According to HISS, a (100) film of K$_2$NaScF$_6$ (roughly 12 Å in thickness, outermost F sites occupied by Br) has a calculated band gap of 5.8 eV.
At the HISS level, a Mg$_4$In$_3$(0001) slab [P6$_3$/m, no. 176] (13.2 Å thick film) shows a calculated band gap of 0.0 eV.
According to GGA-PBEsol, a Ca$_3$VN$_3$(001) slab [Cmcm, no. 63] (12.5 Å thick film) has a calculated band gap of 0.2 eV.
At the HSE level, a Hf$_5$CoZn$_4$(110) slab [P4/mmm, no. 123] (6.8 Å thick film) shows a calculated band gap of 0.0 eV.
At the HSE level, a ZrCoSi(010) slab [Pnma, no. 62] (7.6 Å thick film) shows a calculated band gap of 0.0 eV.
At the MGGAC level, Y$_2$P$_2$TeSe [P-1, no. 2] shows a calculated band gap of 0.0 eV.
At the HISS+SOC level, the (010) surface of CaBi2O4 [Fdd2] (6.0 Å film) shows a calculated band gap of 3.5 eV.
In experiments on bulk HfB (phase not stated), the band gap is 0 eV (a metal, no gap). According to HISS, a HfB(001) slab [Cmcm, no. 63] (9.6 Å thick film) has a calculated band gap of 0.0 eV.